CoFe (Amm2), +2.4% biaxial strain in the (100) plane, other dimensions held / EAM (force field) / elastic strain energy: 16.63 meV/atom / average of the two in-plane principal stresses (tension taken as positive): 9.212 GPa
ordered Ge₀.₂Si₀.₈ (R3m) / PBE / electron effective mass m*: 0.26 m0